1. KCuCrSe2S [P21/m]: r²SCAN electrons per atom (filled shells, K 3p) 6.0, band centre from the Fermi level (filled shells, K 3p) -13.91 eV, electrons per atom (filled shells, Cu 3d) 9.6, band centre from the Fermi level (filled shells, Cu 3d) -2.55 eV, electrons per atom (filled shells, Cr 3d) 4.7, band centre from the Fermi level (filled shells, Cr 3d) -2.08 eV